First-principles data

HSE06 ΔSCF on r2SCAN+rVV10 geometries gives a C atom (bonded to 3 H and Al; one of 2 alike) of intact adsorbed AlMe2(OiPr) on (0001) surface of β-Si3N4 with 6.0 F/nm² and 6.0 NH/nm² (surface coverage 0.67 nm⁻²) (remark: not checked against measurements; at best metastable, as a reacted form is lower) a shift in C 1s binding energy from that of C bonded to 3 H and Al in dimethylaluminum isopropoxide (DMAI) vapor of -1.20 eV.

r2SCAN meta-GGA gives an O atom (bonded to 1 Ga and 3 Zn; 3.97 Å from the defect) at an O vacancy holding one H (charge +1; as H on metal; the missing O was bonded to 2 In and 2 Zn; nearest metals Zn at 1.9 Å, In at 2.0 Å, Zn at 2.3 Å, In at 2.4 Å and Ga at 3.4 Å) in InGaZnO4 quenched into the amorphous state at 3 K ps⁻¹ (remark: such values missed their lab check; a learned potential made the glass; the sign means little, as η is near 1) an electric quadrupole coupling constant C_Q of the O-17 nucleus of -2.89 MHz and a quadrupole asymmetry parameter η of 0.92.

HSE06 on r2SCAN geometries gives an In atom (bonded to 5 O; 3.89 Å from the defect) at interstitial H (charge -1; as a hydroxyl; nearest metals Zn at 2.6 Å, In at 2.7 Å, Ga at 2.8 Å, Zn at 2.8 Å and In at 2.8 Å) in amorphous In-Ga-Zn oxide (In:Ga:Zn = 5:1:6) (remark: such values missed their lab check, which had only other elements; a learned potential made the glass; it may ionize in a larger cell; metals trap two of the electrons, and in HSE06 such forms are almost never as stable as charge +1) a ¹¹⁵In quadrupolar coupling constant C_Q of 188 MHz.

HSE06 hybrid DFT gives a Ba substitutional on Al in ordered In0.5Al0.5P in #115 (remark: not checked against measurements) a zero-phonon transition energy for electron capture by the q = 0 defect of 1.59 eV, a lattice reorganization energy λ (e⁻ capture, initial q = 0) of 0.32 eV, a mean phonon energy ħω for electron capture at q = 0 of 24 meV, a classical barrier for nonradiative electron capture in the 0 charge state of 1.24 eV, a luminescence band maximum for radiative capture of an electron by the defect with charge 0 of 1.27 eV and a 300 K emission peak width (FWHM) for capture of a CBM electron by the 0 charge state of 0.32 eV.

HSE06-D3//r2SCAN+rVV10 predicts that InMe3 adsorbed on GaAs(100)-(2×2), ending in As dimers with one H each (not dissociated, surface concentration 0.78E14 cm-2) (remark: not checked against measurements; at best metastable, as a reacted form is lower in r2SCAN+rVV10) has an adsorption energy, defined as E(adsorbate/surface) − E(surface) − E(free adsorbate) of -1.06 eV.

RPBE on rescaled r2SCAN geometries predicts that a free-standing 1.17 nm thick (001) film of TaAs in I41md (8 atomic layers, unlike faces with the top one Ta-terminated, with 8.4 O atoms/nm² adsorbed in an ordered layer on the top face) (remark: this method missed its lab check on elements' work functions) has a work function Φ averaged over both faces of 4.97 eV.

LAK on r2SCAN geometries gives a Zn atom (bonded to 3 O and 1 H; to 4 O without the defect; 1.71 Å from the defect) at an O vacancy holding one H (charge +1; as H on metal; the missing O was bonded to 1 In and 3 Zn; nearest metals Zn at 1.7 Å, Zn at 2.0 Å, Zn at 2.3 Å, In at 2.8 Å and In at 3.1 Å) in amorphous indium-zinc oxide (1:2 In:Zn) (remark: such values missed their lab check; a learned potential made the glass; includes a lasting rearrangement of the glass) a ⁶⁷Zn quadrupole coupling C_Q (eQV_zz/h) of 14.2 MHz.

ωB97M-V//r2SCAN+rVV10 gives GaMe3 adsorbed on AlN(10-10), with one F on each top Al and one H on each top N (not dissociated, surface concentration 1.08E14 cm-2) (remark: not checked against measurements) an adsorption energy, defined as E(adsorbate/surface) − E(surface) − E(free adsorbate) of -0.76 eV.

HSE06 hybrid DFT gives a Tc substitutional on Ga in β-Ga2O3 (charge +3, spin 1/2, on the Ga site with 4 O at a mean 1.84 Å, about Cs symmetry, nucleus: Ga with 6 O at 1.91 to 2.20 Å, 3.49 Å from the atom with the most spin, mean of 2 alike) (remark: the isotropic part lacks core polarization) an isotropic hf interaction constant a of ⁶⁹Ga of 2.16 MHz and a ⁶⁹Ga anisotropic hyperfine parameter b (A∥ = a + 2b) of 0.45 MHz.

ωB97M-V/SMD//B3LYP-D4 predicts that H3PO4 attack on a Si(OSiH3)(OH)2-OSiH3 cluster representing SiO2 with Si–O bond rupture in aqueous medium (etchant at 1 mol/L, no additional explicit waters, associative path) (remark: this method missed its lab check) has a contribution of the gas-phase electronic energy to Δ‡G at T = 25 °C of -19.4 kJ/mol, an implicit solvation contribution to the free energy barrier at 25 °C of 33.6 kJ/mol, a ZPE contribution to ΔG‡ at 25 °C of 5.3 kJ/mol, a thermal enthalpy component of the free energy barrier at 25 °C of -4.4 kJ/mol and an entropic contribution (−TΔS‡) to the Gibbs free energy of activation at 25 °C of 63.3 kJ/mol.

HSE06 hybrid DFT gives a complex of a Cl substitutional on O and a F substitutional on O in corundum (Al2O3) (most stable configuration of each charge state) (remark: not checked against measurements) a defect relaxation volume for q = 0 of 18.6 Å3, a strain derivative of the formation energy in charge state 0 under tensile biaxial strain in the (001) plane of -556 meV/%, a minimum ∂E_form/∂ε over orientations, uniaxial tension along [100] with lateral relaxation, charge state 0 of -261 meV/% and a highest slope of formation energy vs. tensile strain among defect orientations, uniaxial stress along [100], charge 0 of -128 meV/%.

RPBE ΔSCF on r2SCAN+rVV10 geometries gives a Se atom (bonded to 2 H, and to Ti of the surface) of intact adsorbed H2Se on bare TiN(100) (coverage 0.86 per nm²) (remark: its lab check passed, but had no case like this; its calibration, in a metal, may not carry over) a binding energy of the Se 3d5/2 photoemission line (zero at the Fermi level, calibrated using one measured line) of 56.61 eV.

r2SCAN molecular dynamics gives a primary F recoil in AlF3 (aluminum fluoride) (α-AlF3, CN = 2 (Al), 176 atoms, 0 K, knock-on ~3° from [-1010], 78° from the closest bond, miss distance 0.2 Å to the F atom 3.4 Å in front) (remark: not checked against measurements) a TDE for any surviving defect of 19.7 eV and a displacement threshold energy Ed for creating a Frenkel pair of any atom of 19.7 eV.

rev-vdW-DF2 predicts that Rh(hfac)(CO)2* → Rh(CF3C(O)CC(CF3)O)(CO)2* + H* on Rh(111) + 23.5 B/nm² (1.57 nm² cell, hfac: hexafluoroacetylacetonate) (remark: this method missed its lab check on clean surfaces' barriers; the surface itself rearranges; the layer has a lower arrangement that the search missed; the barrier may be too high, as the path starts above the reactants' lowest state; the layer rearranges into a higher form than its reference, and a lower one may exist; the search may have missed a lower arrangement of the layer; only an estimate, as no saddle converged) has an activation energy (Ea) relative to the adsorbed reactant state of 2.02 eV.

r2SCAN meta-GGA gives an O atom (bonded to 1 Ga and 3 Zn; 3.25 Å from the defect) at an O vacancy holding one H (charge +1; as H on metal; the missing O was bonded to 2 Ga and 1 Zn; nearest metals Zn at 1.9 Å, Ga at 2.0 Å, Ga at 3.1 Å, Zn at 3.3 Å and Zn at 3.5 Å) in amorphous gallium-zinc oxide (1:1 Ga:Zn) (remark: such values missed their lab check; a learned potential made the glass) an electric quadrupole coupling constant C_Q of the O-17 nucleus of 2.60 MHz and a quadrupole asymmetry parameter η of 0.62.

rev-vdW-DF2//r2SCAN+rVV10 gives the etch step (*Si)3SiH + NF2(g) → (*Si)3Si• + NHF2(g) (NF2• taking H) on hydrogen-terminated silicon (111) with one Si-H bond per top-layer atom (1.15 nm² slab model) (remark: r2SCAN+rVV10 missed its lab check on barriers; semilocal DFT tends to lower or remove radicals' barriers) a ΔE‡ relative to the adsorbed reactants of 0.27 eV, a transition state energy ETS referenced to the free reactants of 0.17 eV, an energy barrier for the back reaction from the adsorbed product complex of 0.25 eV and an overall Ea (max. rise from any state to a later one, incl. desorption) of 0.27 eV.